Calculated properties

We ran r2SCAN+rVV10 on an antiparallel bilayer of H-WTe2 on GaS midway between AbbA BaB and AbbA CbC stacking (sites lettered from the bottom, anions in capitals, strained to a common lattice) (remark: not checked against measurements) and found that its stacking energy relative to AbbA BaB is 20.47 meV per unit cell, its distance from the top atomic plane of the lower layer to the bottom atomic plane of the upper layer is 3.541 Å and its ΔV (top vacuum − bottom vacuum) is -16.8 mV.